DFT results

Compound; System; Functional; Remark; Result
OH-terminated α-cristobalite SiO₂(101) bearing 4.9 single Si–OH groups per square nanometer; "surface O atom (bonded to Si, and to Si of the adsorbate; 0.3 Å below the adsorbate-free surface's top heavy atom) beside the adsorbed product of the step O-SiHMe2* + O3 → O-SiMe2(OOOH)* (earlier: SiH2Me2 binds at O-H and loses H as H2), θ = 0.61 nm⁻²"; r²SCAN ΔSCF on r²SCAN+rVV10 geometries; "its lab check passed, but had no case like this; the product may have lower forms"; "core-level O 1s binding energy (from the vacuum level of the adsorbate-free surface, calibrated to one measured line) 537.67 eV; core-level O 1s binding-energy shift (relative to the substrate's own line) -0.30 eV; initial-state part of the O 1s shift (relative to the substrate's own line) -0.21 eV; final-state (screening) part of the O 1s shift (relative to the substrate's own line) -0.09 eV"
hydroxylated (001) face of monoclinic-phase HfO₂ bearing 7.6 bridging OH groups per square nanometer; "surface O atom (bonded to Mo of the adsorbate; 4.3 Å above the adsorbate-free surface's top heavy atom) beside reacted MoF6 (split into F5MoO (with O from the slab, on Hf) and F (on Hf)), θ = 0.95 nm⁻²"; HSE06 ΔSCF on r²SCAN+rVV10 geometries; "its lab check passed, but had no case like this; other products may be lower; less sure, as electrons probably drifted into a level that the hole pulls down"; "core-level O 1s binding energy (from the vacuum level of the adsorbate-free surface, calibrated to one measured line) 537.76 eV; core-level O 1s binding-energy shift (relative to the substrate's own line) 2.45 eV"